DFT results

Formula; Case; Method; Remark; Result
a 5-atom Al cluster on monolayer MoTe2; lowest heaped or upright form; r2SCAN+rVV10; -; "closest Al···Al contact within the cluster 2.57 Å; nearest-neighbor distance to a surface Te atom 2.84 Å; Q_Bader of the cluster 0.83 e; sum of the Hirshfeld spin moments of the cluster atoms 0.4 μB; adhesion energy relative to the free cluster frozen in its supported geometry (positive = bound) 1.97 eV"
adsorbed Al4 cluster on the basal plane of monolayer 1T-SnS2; lowest flat-lying form; r2SCAN+rVV10; the flat form isn't level; "closest Al···Al contact within the cluster 2.57 Å; nearest-neighbor distance to a surface S atom 2.31 Å; Q_Bader of the cluster 4.90 e; sum of the Hirshfeld spin moments of the cluster atoms 0.0 μB; adhesion energy relative to the free cluster frozen in its supported geometry (positive = bound) 6.46 eV"